Computed values

With r2SCAN meta-GGA, we obtain for InAlP2:Si (P-4m2, [Si] = 3.4×10²⁰ cm⁻³, 3.12% of Al sites) (atomically ordered alloy, neutral dopants on a regular lattice, r2SCAN cell of the dopant-free crystal, SOC off) (remark: the same calculation in HSE06 missed its lab check) a computed change in the band gap (undoped host with as many electrons in jellium) of -0.005 eV. Calculations on 2H-WS2:I (P63/mmc, 6.25% S-site substitution, [I] = 2.3×10²¹ cm⁻³) (bulk layered compound, periodic impurities in the neutral charge state, lattice vectors from r2SCAN+rVV10 before doping, SOC off) with TASK on r2SCAN+rVV10 geometries (remark: the same calculation in HSE06 missed its lab check) yield a computed change in the band gap (undoped host with as many electrons in jellium) of -0.017 eV. Calculations on GaSb (F-43m) with C on 1.56% of the Sb sites (2.7×10²⁰ cm⁻³) (periodic array of neutral dopants, at the undoped r2SCAN+rVV10 lattice, no spin-orbit coupling) with r2SCAN meta-GGA (remark: the same calculation in HSE06 missed its lab check) yield a computed change in the band gap (undoped host with as many holes in jellium) of 0.000 eV, a rise of the absorption edge (undoped host with as many holes in jellium) of 0.308 eV, an optical effective mass (undoped host with as many holes in jellium) of 0.305 m_e and a unscreened plasma energy (undoped host with as many holes in jellium) of 1.12 eV. Calculations on heavily zinc-doped AlP (F-43m, 1.5×10²¹ dopant atoms/cm³ on 6.25% of the aluminum sites) (non-SOC calculation, ordered array of neutral impurities, host at its undoped r2SCAN lattice constants) with HSE06 on r2SCAN geometries (remark: this method missed its lab check) yield a computed change in the band gap (undoped host with as many holes in jellium) of 0.023 eV, an optical effective mass (undoped host with as many holes in jellium) of 0.637 m_e and a unscreened plasma energy (undoped host with as many holes in jellium) of 1.81 eV. Calculations on InGaZnO4 (R3m) doped with tungsten to 7.7×10²⁰ atoms/cm³ (6.25% of the gallium sites) (Ga–Zn layer-segregated crystal, periodically repeated neutral dopant, fixed undoped r2SCAN cell, 3m-symmetric site, no spin–orbit coupling) with LAK on r2SCAN geometries (remark: the same calculation in HSE06 missed its lab check; another form is close in energy, and other methods may prefer it) yield a computed change in the band gap (undoped host with as many electrons in jellium) of 0.010 eV, a rise of the absorption edge (undoped host with as many electrons in jellium) of 0.990 eV, an optical effective mass (undoped host with as many electrons in jellium) of 0.393 m_e and a unscreened plasma energy (undoped host with as many electrons in jellium) of 1.64 eV. With LAK on r2SCAN+rVV10 geometries, we obtain for Zn_In-substituted γ-InSe (R3m) at an Zn fraction of 6.25% on the In site, 1.1×10²¹ cm⁻³ (bulk layered crystal, periodic neutral dopants, site beside 3 Se and 1 In (lower half of its layer, along z), undoped r2SCAN+rVV10 lattice, site symmetry 3m, no SOC) (remark: the same calculation in HSE06 missed its lab check; another form is close in energy, and other methods may prefer it) a computed change in the band gap (undoped host with as many holes in jellium) of 0.022 eV, a rise of the absorption edge (undoped host with as many holes in jellium) of 0.899 eV, an optical effective mass (undoped host with as many holes in jellium) of 0.680 m_e and a unscreened plasma energy (undoped host with as many holes in jellium) of 1.47 eV. With r2SCAN meta-GGA, we obtain for CdTe (F-43m) with Cu on 3.12% of the Cd sites (4.5×10²⁰ cm⁻³) (periodic array of neutral dopants, at the undoped r2SCAN+rVV10 lattice, no spin-orbit coupling) (remark: the same calculation in HSE06 missed its lab check) a computed change in the band gap (undoped host with as many holes in jellium) of 0.014 eV, a rise of the absorption edge (undoped host with as many holes in jellium) of 0.261 eV, an optical effective mass (undoped host with as many holes in jellium) of 0.617 m_e and a unscreened plasma energy (undoped host with as many holes in jellium) of 1.00 eV. With LAK on r2SCAN geometries, we obtain for bulk GaSb (F-43m) in which 3.12% of the gallium sites are occupied by calcium (impurity density 5.5×10²⁰ cm⁻³) (periodic array of neutral dopants, undoped r2SCAN+rVV10 lattice, site symmetry 3m, no SOC) (remark: the same calculation in HSE06 missed its lab check; another form is close in energy, and other methods may prefer it) a computed change in the band gap (undoped host with as many holes in jellium) of -0.005 eV, a rise of the absorption edge (undoped host with as many holes in jellium) of 0.466 eV, an optical effective mass (undoped host with as many holes in jellium) of 0.326 m_e and a unscreened plasma energy (undoped host with as many holes in jellium) of 1.52 eV. With LAK on r2SCAN geometries, we obtain for MgZnO2 (Pmc21) with Zr on 3.12% of the Mg sites (6.6×10²⁰ cm⁻³) (ordered alloy, periodic array of neutral dopants, at the undoped r2SCAN lattice, no spin-orbit coupling) (remark: the same calculation in HSE06 missed its lab check) a computed change in the band gap (undoped host with as many electrons in jellium) of -0.011 eV, a rise of the absorption edge (undoped host with as many electrons in jellium) of 1.085 eV, an optical effective mass (undoped host with as many electrons in jellium) of 0.504 m_e and a unscreened plasma energy (undoped host with as many electrons in jellium) of 1.90 eV. Calculations on InGaZnO4 (R3m) doped with tantalum to 4.9×10²⁰ atoms/cm³ (4% of the indium sites) (layered Ga/Zn ordering, periodically repeated neutral impurities, r2SCAN lattice of the pure host crystal, spin-orbit coupling not included) with r2SCAN meta-GGA (remark: the same calculation in HSE06 missed its lab check) yield a computed change in the band gap (undoped host with as many electrons in jellium) of -0.002 eV, a rise of the absorption edge (undoped host with as many electrons in jellium) of 1.145 eV, an optical effective mass (undoped host with as many electrons in jellium) of 0.413 m_e and a unscreened plasma energy (undoped host with as many electrons in jellium) of 1.81 eV. Calculations on bulk CdTe (F-43m) in which 6.25% of the cadmium sites are occupied by sodium (impurity density 9.0×10²⁰ cm⁻³) (periodically repeated neutral impurity, at the pure host's r2SCAN+rVV10 lattice constants, SOC not included) with HSE06 on r2SCAN geometries (remark: this method missed its lab check) yield a computed change in the band gap (undoped host with as many holes in jellium) of 0.003 eV, a rise of the absorption edge (undoped host with as many holes in jellium) of 0.398 eV, an optical effective mass (undoped host with as many holes in jellium) of 0.616 m_e and a unscreened plasma energy (undoped host with as many holes in jellium) of 1.42 eV. Calculations on bulk ZnTe (F-43m) in which 3.12% of the zinc sites are occupied by aluminum (impurity density 5.6×10²⁰ cm⁻³) (periodically repeated neutral impurity, at the pure host's r2SCAN+rVV10 lattice constants, SOC not included) with TASK on r2SCAN geometries (remark: the same calculation in HSE06 missed its lab check) yield a computed change in the band gap (undoped host with as many electrons in jellium) of -0.024 eV. With r2SCAN meta-GGA, we obtain for bulk AlSb (F-43m) in which 1.56% of the aluminum sites are occupied by beryllium (impurity density 2.7×10²⁰ cm⁻³) (periodically repeated neutral impurity, at the pure host's r2SCAN+rVV10 lattice constants, SOC not included) (remark: the same calculation in HSE06 missed its lab check) a computed change in the band gap (undoped host with as many holes in jellium) of 0.009 eV, an optical effective mass (undoped host with as many holes in jellium) of 0.401 m_e and a unscreened plasma energy (undoped host with as many holes in jellium) of 0.959 eV. Calculations on heavily selenium-doped BAs (F-43m, 1.1×10²¹ dopant atoms/cm³ on 3.12% of the arsenic sites) (non-SOC calculation, ordered array of neutral impurities, host at its undoped r2SCAN lattice constants) with r2SCAN meta-GGA (remark: the same calculation in HSE06 missed its lab check) yield a computed change in the band gap (undoped host with as many electrons in jellium) of -0.010 eV, an optical effective mass (undoped host with as many electrons in jellium) of 0.372 m_e and a unscreened plasma energy (undoped host with as many electrons in jellium) of 2.06 eV. With TASK on r2SCAN geometries, we obtain for In-doped wurtzite CdS (P6₃mc) with In on 2.78% of the Cd sites (5.5×10²⁰ cm⁻³) (periodically repeated neutral impurity, at the pure host's r2SCAN+rVV10 lattice constants, SOC not included) (remark: the same calculation in HSE06 missed its lab check) a computed change in the band gap (undoped host with as many electrons in jellium) of -0.049 eV, a rise of the absorption edge (undoped host with as many electrons in jellium) of 0.926 eV, an optical effective mass (undoped host with as many electrons in jellium) of 0.394 m_e and a unscreened plasma energy (undoped host with as many electrons in jellium) of 1.39 eV. Calculations on bulk InSb (F-43m) in which 3.12% of the antimony sites are occupied by tellurium (impurity density 4.5×10²⁰ cm⁻³) (periodically repeated neutral impurity, at the pure host's r2SCAN+rVV10 lattice constants, SOC not included) with TASK on r2SCAN geometries (remark: the same calculation in HSE06 missed its lab check) yield a computed change in the band gap (undoped host with as many electrons in jellium) of -0.009 eV.